Calculated properties

When tetragonal CrFeRu2 in P4/mmm is calculated with hybrid DFT (HSE06), the calculated band gap is 0.0 eV.
When rhombohedral Br6CeIn2Rb in R3 is calculated with r2SCAN+U, the calculated band gap is 2.1 eV.
When monoclinic ClFrO2Se in P21/m is calculated with hybrid DFT (HSE06), the calculated band gap is 3.1 eV.
We ran hybrid DFT (HSE06) on cubic AgAu2In in Fm-3m and found that its calculated band gap is 0.0 eV.
When orthorhombic CaIrO8Zr2 in Cmmm is calculated with hybrid DFT (HSE06), the calculated band gap is 1.7 eV.
When trigonal BaO6PtTe in P312 is calculated with hybrid DFT (HSE06), the calculated band gap is 4.0 eV.
When triclinic Ba4Fe3O12Y in P-1 is calculated with hybrid DFT (HSE06), the calculated band gap is 1.8 eV.
When orthorhombic AuNV3 in Imma is calculated with DFT (r2SCAN), the calculated band gap is 0.0 eV.
We ran hybrid DFT (HSE06) on orthorhombic F4FeMn in Pnc2 and found that its calculated band gap is 3.5 eV.
When high-temperature cubic ClO4Rb is calculated with DFT (r2SCAN), the calculated band gap is 6.1 eV.
We ran hybrid DFT (HSE06) on rhombohedral As3PuZn3 in R-3 and found that its calculated band gap is 0.9 eV.
We ran hybrid DFT (HSE06) on trigonal F9Mg2NiTl3 in P-3m1 and found that its calculated band gap is 4.9 eV.
We ran DFT (r2SCAN) on CuPd3O6 in R3 and found that its calculated band gap is 0.0 eV.
We ran hybrid DFT (HSE06) on Ca3AgO4 in Cmmm and found that its calculated band gap is 1.3 eV.
When monoclinic Cl4LiSrTl in P21/m is calculated with hybrid DFT (HSE06), the calculated band gap is 5.4 eV.
We ran hybrid DFT (HSE06) on K2VW3O12 in C2/m and found that its calculated band gap is 2.4 eV.
When tetragonal AlHf2Pt2Sb in I-42d is calculated with hybrid DFT (HSE06), the calculated band gap is 1.4 eV.
We ran hybrid DFT (HSE06) on monoclinic C5H4NO3PSn in P21/c and found that its calculated band gap is 3.9 eV.
When monoclinic AlCl6I in P21 is calculated with hybrid DFT (HSE06), the calculated band gap is 3.4 eV.
When triclinic F6SrZn in P-1 is calculated with hybrid DFT (HSE06), the calculated band gap is 2.2 eV.
When Cu2AsS3 in Cmc21 is calculated with hybrid DFT (HSE06), the calculated band gap is 0.0 eV.
We ran hybrid DFT (HSE06) on orthorhombic CuLaO3 in Ama2 and found that its calculated band gap is 2.4 eV.
When monoclinic AgBr4CsMg in P21/m is calculated with hybrid DFT (HSE06), the calculated band gap is 4.0 eV.
When rhombohedral Na3Pu3RhS8 in R-3m is calculated with DFT (r2SCAN), the calculated band gap is 0.0 eV.
When tetragonal Ba3Lu2O5Te in P4/mmm is calculated with hybrid DFT (HSE06), the calculated band gap is 3.0 eV.
When monoclinic Br4CoCsK in P21/m is calculated with hybrid DFT (HSE06), the calculated band gap is 4.2 eV.
When monoclinic Cs3LaNd2Se6 in C2/m is calculated with hybrid DFT (HSE06) (remark: 4f levels left out), the calculated band gap is 2.7 eV.
When tetragonal Ga4PtSn2Sr2 in I4/mmm is calculated with DFT (r2SCAN), the calculated band gap is 0.0 eV.
When monoclinic Ge2STe in P21/m is calculated with hybrid DFT (HSE06), the calculated band gap is 0.9 eV.
We ran hybrid DFT (HSE06) on orthorhombic O6WY2 in P212121 and found that its calculated band gap is 4.8 eV.
We ran hybrid DFT (HSE06) on monoclinic O2Te4V3 in C2/m and found that its calculated band gap is 0.0 eV.
When BaTi3Nb4O17 in Cmcm is calculated with hybrid DFT (HSE06), the calculated band gap is 3.8 eV.